We ran r2SCAN on r2SCAN+rVV10 geometries on a Cl atom (bonded to Nb, and to 2 Ru of the surface) of intact adsorbed NbCl5 on Ru(0001) with a quarter monolayer of atomic oxygen adsorbed at hcp hollows in a (2×2) arrangement (coverage 0.99 per nm²) and found that its Bader charge of Cl (ground state) is -0.47 e, its Bader charge of Cl (with the core hole, counting its charge) is -0.02 e and its adsorbate's gain of Bader electrons with the core hole (which overstates the charge transfer) is 0.68.
When an adlayer of Cp on Al-terminated D023-ZrAl3(110) (2.45 nm² cell) is calculated with rev-vdW-DF2, the work function (2.4 per nm²) is 4.05 eV, the mean Bader charge per adsorbate (2.4 per nm²) is -0.78 e, the work function (2.9 per nm²) is 4.11 eV, the mean Bader charge per adsorbate (2.9 per nm²) is -0.77 e, the work function (3.3 per nm²) is 4.07 eV and the mean Bader charge per adsorbate (3.3 per nm²) is -0.77 e.
We ran LC-ωPBE-D3(BJ)/SMD//B3LYP-D4 on the Si–Si bond-breaking reaction of F⁻ with SiF3-Si(SiH3)2GeH3, a cluster model for SiGe, in water (3 further explicit waters, etchant at 1 mol/L, associative path) (remark: this method missed its lab check) and found that its Gibbs energy of the first intermediate relative to the separated reactants (adduct, 25 °C) is -18.5 kJ/mol, its Gibbs energy of the second transition state relative to the separated reactants (Si-O forms, 25 °C) is 6.7 kJ/mol, its Gibbs energy of the second intermediate relative to the separated reactants (adduct, 25 °C) is -6.0 kJ/mol, its Gibbs energy of the third intermediate relative to the separated reactants (with the bond broken and a new group on the center, 25 °C) is 26.3 kJ/mol and its Gibbs energy of the product complex relative to the separated reactants (25 °C) is -103.1 kJ/mol.
When Sn on Ga's site with added H near the interface of amorphous SiO2 on β-Ga2O3(-201) (2.6 Å into the β-Ga2O3 from interface 1) is calculated with TASK (remark: one site in one model; a metastable level in HSE06; includes a wider rearrangement of the stack; its depth differs with its charge; the same calculation in HSE06 missed its lab check), the transition level above valence band of β-Ga2O3 (+1/0) is 3.07 eV.